DFT results

According to B3PW91, Ca2AlBiO6 [I4/m] has a theoretical band gap Eg of 3.33 eV.
According to r2SCAN, Y4Sb3S [Pmm2] (+1.5% (100) biaxial strain) has a largest Y–ligand distance in the first coordination shell of 3.158 Å and a strain perpendicular to the (100) plane of -1.184 %.
At the MS0 level, Mn2Ag5Ga [P2/m] shows a density of states within about 0.4 eV of the Fermi energy of 0.408 states/eV per atom and a largest atomic spin magnetic moment of 4.170 μ_B.
At the r2SCAN level, Mo2V2C3 [R3m] (at 4 GPa) shows a V/N of 10.4 Å³ per atom.
At the r2SCAN+D3(BJ) level, C3H6N6O5 [P21/c] shows a largest N–ligand distance in the first coordination shell of 1.390 Å.
According to PBEsol, V2PdAu [P4/mmm] (on the lattice of V2PdCu) has a C13 of 242.8 GPa, a C33 of 475.6 GPa, a C44 of 177.3 GPa and an isotropic Poisson ratio (VRH) of 0.323.
According to PBEsol, Ca4Bi2O [I4/mmm] (+4.5% (100) biaxial strain) has a theoretical smallest direct gap of 0.665 eV.
At the PBEsol level, Cs2NbBr4I2 [I4/mmm] shows a density of states within about 0.2 eV of the Fermi energy of 1.057 states/eV per atom.
According to PBEsol, ordered In0.5Ga0.5N [R3m] has a V/N of 13.4 Å³ per atom.
According to PET-OMat-S (machine-learned potential), MnPd7 [Cmmm] has a lowest optical-branch frequency at the BZ center (negative for an imaginary mode) of 88.25 cm-1.
At the LDA level, C10H8BrAs3O2 [P21/m] shows an electron effective mass of 3.21 m_0.
At the r2SCAN level, Ti5VAlC3 [R3m] (+1% uniaxial strain parallel to [0001]) shows a density of states within about 0.2 eV of the Fermi energy of 0.493 states/eV per atom, a spin polarisation of the electronic states near the Fermi level of 45.16 % and a largest atomic spin magnetic moment of 1.322 μ_B.
According to r2SCAN, AlGa3P2As2 [Cm] has a minimum first-shell coordination distance d_min of Al of 2.389 Å and a largest Al–ligand distance in the first coordination shell of 2.453 Å.
According to PET-OMAD-S (machine-learned potential), MoPd [R-3m] has a formation energy from the elements of 0.09 eV per atom.
According to PBEsol, HfZr3CN2 [Imm2] has a theoretical band gap Eg of 0.00 eV.
According to PBEsol, TaTi2C2 [P63/mmc] has a length of lattice vector a of 3.087 Å, a unit cell dimension c of 15.13 Å, a mass density of 7.998 g/cc and a mean NN distance of 2.101 Å.
According to HSE06, Ca4As2ClI [R3m] (R3m configuration, 10% heteroatomic pairs) has a theoretical band gap Eg of 0.00 eV.
At the r2SCAN level, WMoGeSi3 [P4mm] (+2.25% biaxial strain in the (001) plane) shows a length of lattice vector a of 3.309 Å, a unit cell dimension c of 7.855 Å, a mass density of 8.433 g/cc, a mean NN distance of 2.575 Å, a minimum first-shell coordination distance d_min of Ge of 2.594 Å and a largest Ge–ligand distance in the first coordination shell of 2.732 Å.
At the PBEsol level, cadmium metasilicate [P21/c] (+1% uniaxial strain parallel to [010]) shows an electron effective mass of 0.37 m_0.
According to PBEsol, RhNi2Cu2Al5 [P4mm] has a V/N of 12.5 Å³ per atom.
At the rVV10 level, ZnCoSe2 [P-4m2] shows a magnetic moment per atom of 0.00 μ_B/atom.
According to HSE06, Mg3LuAl2N3O3 [C2/m] has a formation energy from the elements of -1.99 eV per atom.
According to r2SCAN, Cu2GeS3 [Imm2] (+4.5% biaxial strain in the (100) plane) has a V/N of 19.3 Å³ per atom.
According to r2SCAN, Sc2Fe17 [R-3m] (remark: doubtful: it includes the strain energy of another functional's geometry) has a formation energy from the elements of 0.08 eV per atom.
According to PET-OMat-S (machine-learned potential), YTiF6 [Fm-3m] (-1% (110) biaxial strain) has a V/N of 18.0 Å³ per atom.
At the rVV10 level, C4H3Cl2NS [P21/c] (at 1.5 GPa) shows an electron effective mass of 1.47 m_0.
According to optPBE-vdW, CoIrPt4Al8 [C2/m] has a density of states within about 0.4 eV of the Fermi energy of 0.203 states/eV per atom.
According to HSE06, W4IrRhAl6 [P-3m1] (remark: doubtful: it includes the strain energy of another functional's geometry) has a formation energy from the elements of -0.39 eV per atom.
According to PBEsol, Au6Cd [R-3] has a V/N of 17.4 Å³ per atom.
At the LDA level, TiTaW4 [F-43m] shows a density of states within about 0.2 eV of the Fermi energy of 0.559 states/eV per atom.
At the r2SCAN level, Hg4SSe2Te [R3m] (-0.75% (10-10) biaxial strain) shows an energy relative to the unstrained structure of 0.599 meV atom⁻¹ and a mean in-plane stress (negative in compression) of -0.442 GPa.
At the r2SCAN level, V2GaC MAX phase (+2% (0001) biaxial strain) shows a length of lattice vector a of 2.976 Å, a unit cell dimension c of 12.59 Å, a mass density of 6.317 g/cc, a mean NN distance of 2.192 Å, a minimum first-shell coordination distance d_min of Ga of 2.694 Å and a largest Ga–ligand distance in the first coordination shell of 2.976 Å. As measured, unstrained V2GaC (MAX phase, P63/mmc) has a = 2.93, c = 12.84 Å. As measured, unstrained V2GaC (P63/mmc) has a density of 6.39 g/cm³ (theoretical density from lattice parameters).